Calculated properties

compound & symmetry & case & theory & remark & result \\
\hline
beta-Si3N4 & - & Ge–H complex (Ge_Si–H_i), charge -1, atom: N with 1 H at 1.01 Å and 2 Si at 1.69 Å, 1.0 Å from the defect & r2SCAN ΔSCF & such values missed their lab check & N 1s core-level shift relative to the same site in the perfect crystal -0.62 eV; N 1s core-level shift with respect to the site-averaged pristine bulk value -0.93 eV; N 1s initial-state CLS vs. the equivalent site in defect-free bulk -0.91 eV; ΔEB(N 1s) due to final-state effects (vs. the same site in the pristine host) 0.29 eV \\
wurtzite AlN & P63mc, no. 186 & N antisite on the Al site, charge 0, atom: N with 3 N at 1.54 to 1.57 Å, part of the defect & HSE06 ΔSCF on r2SCAN geometries & such values missed their lab check & N 1s binding energy shift with respect to the pristine bulk 4.67 eV \\
bare Ru(0001) & - & N atom (bonded to 2 C and Al, and to Ru of the surface; one of 3 alike) of intact adsorbed Al(NMe2)3, coverage 0.99 per nm² & RPBE ΔSCF on r2SCAN+rVV10 geometries & not checked against measurements & core-level N 1s binding-energy shift (relative to N bonded to 2 C and Al in gaseous Al(NMe2)3, after adding the adsorbate-free surface's work function) 0.21 eV \\
α-cristobalite SiO2(101) surface with 4.9 single silanol groups per nm² & - & N atom (in C16H36MgN4; bonded to H and 2 C; donating an H bond to O; one of 2 alike) of reacted bis(N,N'-diisopropylacetamidinato)magnesium (turned into C16H36MgN4 (with H2 from the slab, on O)), adsorbate coverage of 0.61 per nm² & HSE06 ΔSCF on r2SCAN+rVV10 geometries & not checked against measurements; other products may be lower & core-level N 1s binding-energy shift (relative to N bonded to 2 C and Mg in gaseous Mg(iPr-amd)2) 2.35 eV \\
pristine (001) facet of m-HfO2 & - & N atom (bonded to 2 H and C, and to Hf of the surface; donating an H bond to O) of intact adsorbed aniline, adsorbate coverage of 0.95 per nm² & HSE06 ΔSCF on r2SCAN+rVV10 geometries & not checked against measurements; the surface is metastable, as it has a lower form & N 1s core-electron binding energy shift ΔCEBE relative to N with 2 H and C as bonded neighbours in aniline vapour 0.55 eV \\
sinoite (Si2N2O) & - & F–H complex (F_O–H_i), charge -2, atom: N with 3 Si at 1.69 to 1.90 Å, 2.4 Å from the defect & r2SCAN ΔSCF & such values missed their lab check & N 1s binding energy shift with respect to the pristine bulk -2.34 eV; initial-state N 1s binding-energy shift with respect to the pristine crystal -2.15 eV; final-state relaxation contribution to the N 1s BE shift from the perfect-lattice value -0.19 eV \\
Si(100)-(2×1), with one H on each dimer atom & - & N atom (in C3H8N; bonded to 2 C, and to Si of the surface) of the adsorbed product of the step Si-H* + Hf(NEtMe)4 → Si-NEtMe* + HfH(NEtMe)3, coverage 0.85 per nm² & r2SCAN ΔSCF on r2SCAN+rVV10 geometries & not checked against measurements; the product may have lower forms & N 1s binding energy shift vs. N bound to 2 C and Hf in gaseous TEMAH -0.06 eV; N 1s initial-state shift vs. N bonded to 2 C and Hf in TEMAHf vapor 1.20 eV; relaxation contribution to the N 1s chemical shift, referenced to N bonded to 2 C and one Hf in the free Hf(NEtMe)4 molecule -1.26 eV \\
wurtzite GaN & P63mc, no. 186 & Ge–vacancy complex (Ge_Ga–Va_Ga), charge -2, atom: N with 1 Ge at 1.79 Å and 2 Ga at 1.88 Å, 1.8 Å from the defect & PBEsol ΔSCF on r2SCAN geometries & such values missed their lab check & N 1s binding energy shift with respect to the pristine bulk -1.39 eV \\